Computed values

compound  symmetry  case  theory  result
PbS2  Pa-3  electrons  HSE06+SOC  S (900 K, doping 1e+18 cm⁻³) -518 μV K⁻¹; S (900 K, doping 1e+19 cm⁻³) -559 μV K⁻¹; S (900 K, doping 1e+20 cm⁻³) -365 μV K⁻¹; S (900 K, doping 1e+21 cm⁻³) -174 μV K⁻¹
LaAgTeS  R-3m  holes  r2SCAN+SOC  peak relaxation-time-normalized power factor at 300 K 4.1 ×10¹⁰ W/(m K² s); peak relaxation-time-normalized power factor at 600 K 11 ×10¹⁰ W/(m K² s); peak relaxation-time-normalized power factor at 900 K 22 ×10¹⁰ W/(m K² s)